When the recoil ejection of HfCl from the surface of amorphous HfO2 surface with 6.7 nm⁻² OH, modified by OH→Cl replacement at 6.7 nm⁻² (15.26 eV recoil of HfCl as a whole along the outward surface normal, with 2 Hf-O and 3 Hf-Cl bonds to the surface and Hf 2.37 Å below the highest atom, 1.19 nm² cell, 0 K, single trajectory) is calculated with r2SCAN molecular dynamics (remark: a learned potential made the glass), the ΔPE at 158.71 fs is 10.57 eV, the ΔPE at 197.01 fs is 10.37 eV and the ΔPE at 240.72 fs is 11.07 eV.

We ran r2SCAN molecular dynamics on one impact of a neutral 25 eV H atom on NH2- and NH-terminated a-Si3N4 (rearranged structure) (perpendicular impact on a slab at 0 K, lateral offsets of 1.12 Å from N lying 4.2 Å below the uppermost host atom and 0.41 Å from Si lying 5.2 Å below it, depth negative above that atom) (remark: one trajectory, not a mean; a learned potential made the glass) and found that its ΔPE at 33.6 fs is 1.82 eV and its ΔPE at 74 fs is 1.28 eV.

We ran r2SCAN molecular dynamics on the recoil ejection of CuI from the surface of initially bare Cu(111), then modified (added I: 6.1 per nm²) (kick along the outward normal to the group CuI as a whole with ligands that it shared with its neighbours, which has 9 Cu-Cu and 2 I-Cu bonds to the surface and whose Cu lies 2.22 Å below the highest atom, 0.66 nm² cell at 0 K, one trajectory after a recoil of 5.973 eV) and found that its ΔPE at 187.26 fs is 3.62 eV, its ΔPE at 229.11 fs is 3.82 eV, its ΔPE at 264.98 fs is 3.94 eV, its ΔPE at 312.81 fs is 4.03 eV, its ΔPE at 366.62 fs is 4.30 eV and its ΔPE at 438.37 fs is 4.72 eV.

When the recoil ejection of Al from the surface of fluorinated α-Al2O3(0001), with 15.3 bridging F per nm² (kick along the outward normal to the Al atom, which has 6 Al-O bonds to the surface and lies 2.89 Å below the highest atom, 1.37 nm² cell at 0 K, one trajectory after a recoil of 16.96 eV) is calculated with r2SCAN molecular dynamics, the ΔPE at 4.99 fs is 1.92 eV, the ΔPE at 10.42 fs is 3.67 eV, the ΔPE at 15.25 fs is 4.04 eV, the ΔPE at 21.46 fs is 4.91 eV, the ΔPE at 28.59 fs is 7.93 eV and the ΔPE at 36.37 fs is 10.45 eV.

We ran r2SCAN molecular dynamics on one impact of a neutral 15 eV He atom on clean W(100) (normal impact, aim point at in-plane distances of 1.86 and 1.91 Å from two outermost-layer W atoms, sample at 0 K, depths referenced to the topmost host atom, negative outward) (remark: one trajectory, not a mean) and found that its ΔPE at 16.6 fs is 9.37 eV, its ΔPE at 20.2 fs is 7.65 eV, its ΔPE at 23 fs is 13.50 eV, its ΔPE at 51.5 fs is 10.46 eV, its ΔPE at 115.7 fs is 10.17 eV and its ΔPE at 178.3 fs is 11.07 eV.

We ran r2SCAN molecular dynamics on the recoil ejection of SiCl2 from the surface of rearranged form of amorphous SiO2 with free OH, then modified (added HCl: 4.1 per nm²) (kick along the outward normal to the group SiCl2 as a whole, which has 2 Si-O bonds to the surface and whose Si lies 1.29 Å below the highest atom, 1.45 nm² cell at 0 K, one trajectory after a recoil of 32.21 eV) (remark: a learned potential made the glass) and found that its ΔPE at 6.83 fs is 2.54 eV, its ΔPE at 13.76 fs is 5.78 eV, its ΔPE at 20.9 fs is 8.59 eV, its ΔPE at 29.68 fs is 11.31 eV, its ΔPE at 37.76 fs is 13.29 eV and its ΔPE at 47.78 fs is 14.15 eV.

We ran r2SCAN molecular dynamics on the recoil ejection of GaBr from the surface of restructured form of amorphous InGaZnO4 with OH, subsequently with OH swapped for Br at 5.2/nm² (kick along the outward normal to the group GaBr as a whole with ligands that it shared with its neighbours, which has 4 Ga-O and 1 Br-In bonds to the surface and whose Ga lies 2.33 Å below the highest atom, 1.16 nm² cell at 0 K, one trajectory after a recoil of 16.91 eV) (remark: a learned potential made the glass) and found that its ΔPE at 11.8 fs is 1.67 eV, its ΔPE at 23.8 fs is 3.03 eV, its ΔPE at 37.3 fs is 4.07 eV, its ΔPE at 50.8 fs is 4.75 eV, its ΔPE at 65.8 fs is 4.94 eV and its ΔPE at 80.8 fs is 6.29 eV.

When the recoil ejection of SiBr from the surface of H-passivated Si(111) (one H per top-layer Si) after substitution of Br for H at 0.9 nm⁻² (one run with SiBr recoiling as a unit at an initial 18.78 eV along the outward normal, bound to the surface by 3 Si–Si bonds, its Si starting 2.26 Å below the uppermost atom, 1.15 nm² supercell at 0 K) is calculated with r2SCAN molecular dynamics, the ΔPE at 73.42 fs is 8.98 eV, the ΔPE at 87.69 fs is 10.02 eV and the ΔPE at 100.46 fs is 10.48 eV.